compound; system; theory; remark; shortest S-Zr bond length between adsorbate and surface [angstrom]; shortest O-Zr bond length between adsorbate and surface [angstrom]; shortest C-O bond length between adsorbate and surface [angstrom]; shortest H-bond distance r(H···S), surface O-H donor [angstrom]; largest Δd(S-C) on adsorption [angstrom]; largest Δd(C-O) on adsorption [angstrom]
COS adsorbate on a hydroxylated monoclinic ZrO2(-111) surface with a bridging OH coverage of 4.5 per nm²; 0.75 intact molecules per nm²; r²SCAN+rVV10; a bond of the surface opens; 2.75; 2.39; 1.35; 2.52; 0.166; 0.079